First-principles data

## B2 GaRu (Pm-3m), under biaxial strain of -0.75% in the (001) plane
hybrid DFT (HSE06) results
calculated Eg: 0.0 eV

## ZnSr4O5 (I4)
DFT (r2SCAN) results
calculated Eg: 3.1 eV

## Pd3MnZr4 (P4/mmm)
DFT (r2SCAN) results
calculated Eg: 0.0 eV

## MoW2NbS8 (P3m1), +2.4% strain applied along the [1-100] axis
N12 results
calculated Eg: 0.0 eV

## HfZrSeO5 (Pm), -1.5% uniaxial strain along [010]
HSE06+D3 results
calculated Eg: 1.8 eV

## AlW2V3 (P4/mmm)
hybrid DFT (HSE06) results
calculated Eg: 0.0 eV

## V2Ba3O7 (I4/mmm)
DFT (PBEsol) results
calculated Eg: 0.0 eV

## ordered Hf0.5Ti0.5O2 (Cmmm)
hybrid DFT (HSE06) results
calculated Eg: 3.8 eV
lab value: Hf0.5Ti0.5O2 (orthorhombic, Pbcn): optical gap = 3.42 eV (film, annealed, indirect allowed transition, XPS Hf:Ti 0.38:0.62, optical absorption)

## NdMgPO (R-3m)
hybrid DFT (HSE06) results
calculated Eg: 2.6 eV

## BaAg2SnSe3Te (P1), -3% biaxial strain in the (001) plane
hybrid DFT (HSE06) results
calculated Eg: 1.0 eV

## Ti3VMo4Pd4 (P-1)
DFT (PBEsol) results
calculated Eg: 0.0 eV

## Na2CN2 (C2/m), +1% biaxial strain in the (001) plane
TASK results
remark: doubtful: the differences between the cells may be largely numerical noise or rounding
calculated Eg: 5.7 eV

## LaTeO (Cmce)
MS2 results
calculated Eg: 0.0 eV

## ordered Si0.5Ge0.5 (P-6m2)
GLLB-SC results
calculated Eg: 0.8 eV
lab value: Si0.5Ge0.5 (alloy, amorphous): optical gap = 1.43 eV (film, hydrogenated a-Si,Ge:H, about 50 at.% Ge, magnetron sputtered, Tauc plot)

## Sn2PdPt3Y2 (P3m1)
hybrid DFT (HSE06) results
calculated Eg: 0.0 eV

## TiLiNaTeO6 (R3)
DD-PBE0 results
calculated Eg: 5.5 eV